Calculated properties

- Ga$_{2}$CS in I$\bar{4}$2d, (100) in-plane biaxial strain of -3.6%: PET-OMAD-S (machine-learned potential) energy relative to the unstrained cell 24.61 meV/atom, mean in-plane stress, positive in tension -7.252 GPa
- Cr$_{7}$Mo in I4/mmm, (001) in-plane biaxial strain of +1%: MACE-MPA-0 (machine-learned potential) energy relative to the unstrained cell 4.054 meV/atom, mean in-plane stress, positive in tension 5.152 GPa
- zinc-blende CdTe in F-43m, +0.75% shear strain between [110] and [001]: bond-order (force field) energy relative to the unstrained cell 0.118 meV/atom, shear stress 0.148 GPa
- K$_{3}$Rb$_{3}$TeS$_{2}$Se$_{3}$ in R3, -1.5% uniaxial deformation along [1$\bar{1}$00]: DFT-PBEsol energy relative to the unstrained cell 0.540 meV/atom, uniaxial stress, positive in tension -0.323 GPa